formula & case & method & remark & O 1s binding energy shift without final-state effects, relative to the O average in the defect-free film [eV] & O 1s binding energy shift in the initial-state approximation, relative to the same atom without the defect [eV] \\
\hline
reduced-density amorphous InGaZnO$_{4}$ (ρ = 5.53 g cm⁻³) & O atom (bonded to 1 In, 1 Ga and 2 Zn; 3.76 Å from the defect) at an O vacancy (charge 0; the missing O was bonded to 1 Ga and 2 Zn; nearest metals Ga at 1.4 Å, Zn at 1.8 Å, Ga at 2.9 Å, Zn at 3.1 Å and Ga at 3.8 Å) & r2SCAN meta-GGA & not checked against measurements; a learned potential made the glass; with the core hole its sign may differ & 0.20 & 0.18 \\